With optB88-vdW//r²SCAN+rVV10, we obtain for the reaction CoCp(CO)2 → Co(C5H5)(CO)* + CO* (CoCp(CO)2 = dicarbonyl(cyclopentadienyl)cobalt) at a full inhibitor layer of acetylacetone (enol) (bound by Hacac → C5H7O2* + ½ H2; 2.7 per nm²), less one molecule per cell, on bare Cu(111) surface (cell footprint 1.48 nm²) (remark: not checked against measurements; an unconfirmed saddle; the inhibitors move aside, over an unknown barrier) a ΔE‡ relative to the separated reactants of -0.75 eV, an activation energy from the adsorbed state of 0.28 eV and a change in transition-state energy on inhibition, inhibited minus uninhibited, most favourable site on each surface of -0.11 eV.
Calculations on the reaction HfCp(NMe2)3 → Hf(C5H5)(NMe2)2* + NMe2* (HfCp(NMe2)3 = (cyclopentadienyl)tris(dimethylamido)hafnium) at a full inhibitor layer of aniline (bound by aniline → C6H6N* + ½ H2; 2.7 per nm²) on bare W(110) (1.48 nm² cell) with rev-vdW-DF2//r²SCAN+rVV10 (remark: not checked against measurements; a structure isn't fully relaxed; from a constrained structure, not a true saddle) yield a ΔE‡ relative to the separated reactants of 3.07 eV, an activation energy from the adsorbed state of 3.89 eV and a change in transition-state energy on inhibition, inhibited minus uninhibited, most favourable site on each surface of 5.45 eV.
With r²SCAN+rVV10, we obtain for the reaction [C5H7N2]* + Ru(tmm)(CO)3 → [C5H7N2]Ru(tmm)(CO)2* + CO (Ru(tmm)(CO)3 = tricarbonyl(trimethylenemethane)ruthenium) at a full inhibitor layer of 1,3-dimethylimidazol-2-ylidene (bound by IMe → C5H7N2* + ½ H2; 3.4 per nm²) on bare TiN(100) (1.78 nm² cell) (remark: not checked against measurements; from a constrained structure, not a true saddle) a ΔE‡ relative to the separated reactants of 3.35 eV.
With optB88-vdW//r²SCAN+rVV10, we obtain for the reaction HfCl4 → HfCl3* + Cl* at a full inhibitor layer of 1-octanethiol (bound by OctSH → C8H17S* + ½ H2; 5.7 per nm²), less one molecule per cell, on bare Ru(0001) surface (cell footprint 1.57 nm²) (remark: not checked against measurements; the reference layer relaxed to a lower form; the top may be a constrained point on the way into the layer) a ΔE‡ relative to the separated reactants of 0.93 eV and a change in transition-state energy on inhibition, inhibited minus uninhibited, most favourable site on each surface of 3.18 eV.
Calculations on the reaction [C2H2N3]* + HfCl4 → Cl* + [C2H2N3]HfCl3* at a full inhibitor layer of 1,2,4-triazole (bound by triazole + OH* → C2H2N3* + H2O; 4.2 per nm²) on amorphous HfO₂ surface with an OH density of 6.7 nm⁻² (cell footprint 1.19 nm²) with rev-vdW-DF2//r²SCAN+rVV10 (remark: not checked against measurements; from a constrained structure, not a true saddle; one patch of a glass that a learned potential made) yield a ΔE‡ relative to the separated reactants of -0.83 eV and an activation energy from the adsorbed state of 0.41 eV.
With r²SCAN+rVV10, we obtain for the reaction O-[C3H9Si]* + Mn(iPr-amd)2 → O-Mn(iPr-amd)* + [C3H9Si]iPr-amd (Mn(iPr-amd)2 = bis(N,N'-diisopropylacetamidinato)manganese) at a full inhibitor layer of (dimethylamino)trimethylsilane (bound by SiMe3(NMe2) + H* → SiC3H9* + C2H7N; 0.7 per nm²) on SiOCH, modeled as methylated amorphous SiO₂ with 2.8 Si-CH₃ and 1.4 OH per nm² (cell footprint 1.45 nm²) (remark: not checked against measurements; one patch of a glass that a learned potential made; the slab may have a lower form) a ΔE‡ relative to the separated reactants of 1.11 eV, an activation energy from the adsorbed state of 2.08 eV, a reaction energy to the adsorbed products, relative to the separated reactants of -0.19 eV and an overall reaction energy, separated reactants to separated products of 1.14 eV.